Computed values

DFT (r2SCAN) gives UOs3B2 in P6/mmm an average Bader charge of U of 1.47 e, an average Bader charge of Os of -0.34 e and an average Bader charge of B of -0.23 e. r²SCAN+rVV10 predicts that PbGa2Br8 in C2/m has an average Bader charge of Pb of 1.22 e, an average Bader charge of Ga of 1.40 e and an average Bader charge of Br of -0.50 e.